First-principles data

With HSE03, we obtain for Mn2FePb (F-43m) (remark: not the ground state) a density of states N(E) averaged over approximately E_F ± 0.2 eV of 0.481 states/eV per atom, a spin polarisation near the Fermi level of -48.93 % and a max. atomic spin moment m_s of 4.428 Bohr magnetons.
Calculations on LiPd7 (No. 225) with TM yield a density of states N(E) averaged over approximately E_F ± 0.2 eV of 1.469 states/eV per atom.
Calculations on Sn4Te3Se (C2) with LAK yield a density of states N(E) averaged over approximately E_F ± 0.2 eV of 0.222 states/eV per atom.
With r2SCAN+rVV10, we obtain for TiRh2In (P4/mmm) a density of states N(E) averaged over approximately E_F ± 0.2 eV of 0.628 states/eV per atom and a mean magnitude of the group velocity on the Fermi surface of 3.331 10⁵ m/s.
With r2SCAN+SOC, we obtain for MoV4 (No. 166) (at 16 GPa) a density of states N(E) averaged over approximately E_F ± 0.2 eV of 1.239 states/eV per atom.
With DFT (LDA), we obtain for black elemental phosphorus (No. 64) (uniaxial strain ∥ [100]: -0.75%) a density of states N(E) averaged over approximately E_F ± 0.2 eV of 0.053 states/eV per atom, an elastic strain energy of 0.456 meV/atom and a σ_uniaxial (tensile > 0) of -1.085 GPa.
Calculations on 1T-SiTe2 (P-3m1) (+2% uniaxial strain along [11-20]) with HSE06+D3(BJ) yield a density of states N(E) averaged over approximately E_F ± 0.2 eV of 0.315 states/eV per atom, a mean magnitude of the group velocity on the Fermi surface of 5.320 10⁵ m/s, an elastic strain energy of 1.159 meV/atom and a σ_uniaxial (tensile > 0) of 1.044 GPa.
Calculations on Pt2CuGa2 (P-3m1) with DFT-HSE06 yield a density of states N(E) averaged over approximately E_F ± 0.2 eV of 0.330 states/eV per atom.
Calculations on Zn3Pt2Y (No. 44) with DFT (LDA) yield a density of states N(E) averaged over approximately E_F ± 0.2 eV of 0.365 states/eV per atom.
Calculations on Ru2TaMg (No. 225) with r2SCAN+rVV10 yield a density of states N(E) averaged over approximately E_F ± 0.2 eV of 0.722 states/eV per atom and a mean magnitude of the group velocity on the Fermi surface of 4.208 10⁵ m/s.
With optB86b-vdW, we obtain for Ni3Ti3GeSi2 (No. 189) a density of states N(E) averaged over approximately E_F ± 0.2 eV of 0.633 states/eV per atom.
Calculations on NiW3B4 (Cm) (+3.6% shear strain between [100] and [010]) with AM05 yield a density of states N(E) averaged over approximately E_F ± 0.2 eV of 0.374 states/eV per atom.